DFT results

[rev-vdW-DF2] ZrTaSn2Se8 [P2/m], neutral Se vacancy (next to 2 Sn and 1 Ta), 36-atom cell, from the pure elements (remark: doubtful: it includes the strain energy of another functional's geometry): defect formation enthalpy ΔHf = 0.9 eV
[HISS] As1 Co1 O4 [No. 74], point defect Mo(As), 1 out of 4: calculated largest Eg near the Fermi energy = 3.438 eV, calculated energy separation between the highest filled and lowest empty states = 3.438 eV, net spin magnetisation per cell = 1 μ_B, largest local magnetic moment (spin contribution) = 0.613 μ_B